DFT results

| formula | symmetry | case | functional | remark | quadrupole coupling eQVzz/h of ²⁵Mg [MHz] | field-gradient asymmetry η | net spin on the atom (in its Voronoi cell) [electrons] | net s spin on the atom (in its PAW sphere) [electrons] | net p spin on the atom (in its PAW sphere) [electrons] | net d spin on the atom (in its PAW sphere) [electrons] |
|---|---|---|---|---|---|---|---|---|---|---|
| MgO | Fm$\bar{3}$m | sodium dopant on a magnesium site next to a sodium dopant on a magnesium site, charge 0, spin 1, about D2h symmetry, nucleus: Mg with 6 O at 2.03 to 2.12 Å, 2.05 Å from the atom with the most spin, mean of 4 alike | hybrid DFT (HSE06) | HSE06, which gave the structure, may spread the hole too far | -2.52 | 0.76 | -0.004 | -0.002 | -0.001 | 0.001 |